Computed values

| Crystal | System | Method | Length of the Ti–O bond to the leaving group [Å] | Imaginary frequency magnitude [cm-1] |
|---|---|---|---|---|
| transition state 4 for H$_3$PO$_4$-mediated Ti-O bond scission in Ti(OH)$_3$-OTi(OH)$_3$, a cluster model of TiO$_2$, in aqueous solution | 1 further explicit water, etchant at 1 mol/L, a path on which the metal first binds the new group; at this point: Ti-O breaks | B3LYP-D4/C-PCM | 2.753 | 74 |